Q: What does HSE06 give for a Sc substitutional on Be in wurtzite BeO (μ_i = μ_i(pure element) for every species) (remark: a hybrid suits this metal reservoir poorly; not checked against measurements)?
A: The formation energy with Fermi level in mid gap is 1.94 eV, the most stable charge with Fermi level in mid gap is 1 e, the formation energy with Fermi level at valence band top (charge +1) is -2.84 eV, the formation energy with Fermi level at valence band top (charge 0) is 3.95 eV, the formation energy with Fermi level at valence band top (charge -1) is 12.49 eV and the formation energy with Fermi level at valence band top (charge -2) is 21.09 eV.

Q: What does rev-vdW-DF2 with HSE06 band edges give for As on Bi's site in rhombohedral Bi2Se3 (space group R-3m) (with the pure elements as reservoirs) (remark: not checked against measurements)?
A: The formation energy with Fermi level in mid gap is 0.64 eV and the most stable charge with Fermi level in mid gap is 0.00 e.

Task: estimate the HSE06 result for a Pd substitutional on In in AlInP2 (space group P-4m2) (μ_i = μ_i(pure element) for every species) (remark: a hybrid suits this metal reservoir poorly; not checked against measurements).
Answer: formation energy with Fermi level in mid gap 1.58 eV, most stable charge with Fermi level in mid gap -1 e, formation energy with Fermi level at valence band top (charge +1) 1.54 eV, formation energy with Fermi level at valence band top (charge 0) 1.84 eV, formation energy with Fermi level at valence band top (charge -1) 2.71 eV and formation energy with Fermi level at valence band top (charge -2) 4.23 eV

Q: What does rev-vdW-DF2 with HSE06 band edges give for a Ru interstitial defect in Al3GaP4 (space group P-43m) (ordered alloy, elemental reference states for all atomic chemical potentials) (remark: a lower state may be missing; not checked against measurements)?
A: The formation energy with Fermi level in mid gap is 2.54 eV and the most stable charge with Fermi level in mid gap is 1 e.

Task: estimate the rev-vdW-DF2 with HSE06 band edges result for H on Te's site in rhombohedral Bi2Te3 (space group R-3m) (on the 6c site with 3 Bi + 2 Te neighbours at a mean 3.36 Å, with the pure elements as reservoirs) (remark: not checked against measurements).
Answer: formation energy with Fermi level in mid gap 1.78 eV and most stable charge with Fermi level in mid gap 1 e

Task: estimate the HSE06 result for an In substitutional on Ga in AlGa3P4 (space group P-43m) (ordered alloy, elemental reference states for all atomic chemical potentials) (remark: not checked against measurements).
Answer: formation energy with Fermi level in mid gap 0.57 eV, most stable charge with Fermi level in mid gap 0.00 e and formation energy with Fermi level at valence band top (charge 0) 0.57 eV

Task: estimate the HSE06 result for Li on Al's site in InAl3As4 (space group P-43m) (an ordered alloy, with the pure elements as reservoirs) (remark: not checked against measurements).
Answer: formation energy with Fermi level in mid gap 1.15 eV, most stable charge with Fermi level in mid gap -2 e, formation energy with Fermi level at valence band top (charge 0) 2.35 eV and formation energy with Fermi level at valence band top (charge -2) 3.30 eV

Q: What does HSE06 give for a Pd interstitial defect in Al4Sb3As (space group P-43m) (ordered alloy, elemental reference states for all atomic chemical potentials) (remark: a lower state may be missing; a hybrid suits this metal reservoir poorly; not checked against measurements)?
A: The formation energy with Fermi level in mid gap is -0.04 eV, the most stable charge with Fermi level in mid gap is 0.00 e, the formation energy with Fermi level at valence band top (charge +1) is -0.15 eV and the formation energy with Fermi level at valence band top (charge 0) is -0.04 eV.

Task: estimate the rev-vdW-DF2 with HSE06 band edges result for a Re substitutional on Al in Al3InP4 (space group P-43m) (ordered alloy, elemental reference states for all atomic chemical potentials) (remark: not checked against measurements).
Answer: formation energy with Fermi level in mid gap 3.49 eV and most stable charge with Fermi level in mid gap 0.00 e

Task: estimate the HSE06 result for a C substitutional on Mg in CdMg3Te4 (space group P-43m) (ordered alloy, elemental reference states for all atomic chemical potentials) (remark: not checked against measurements).
Answer: formation energy with Fermi level in mid gap 7.35 eV, most stable charge with Fermi level in mid gap 0.00 e, formation energy with Fermi level at valence band top (charge +2) 5.57 eV, formation energy with Fermi level at valence band top (charge +1) 6.27 eV, formation energy with Fermi level at valence band top (charge 0) 7.35 eV and formation energy with Fermi level at valence band top (charge -1) 9.44 eV

Q: What does r²SCAN with HSE06 band edges give for a Pb substitutional on Zn in ZnMgO2 (space group Pmc21) (ordered alloy, elemental reference states for all atomic chemical potentials) (remark: not checked against measurements)?
A: The formation energy with Fermi level in mid gap is 2.17 eV and the most stable charge with Fermi level in mid gap is 1 e.

Task: estimate the rev-vdW-DF2 with HSE06 band edges result for an Ag substitutional on Ga in AlGa7As8 (space group F-43m) (ordered alloy, 24g site, 4 As nearest neighbours at a mean 2.46 Å, elemental reservoirs) (remark: not checked against measurements).
Answer: formation energy with Fermi level in mid gap 2.18 eV and most stable charge with Fermi level in mid gap -2 e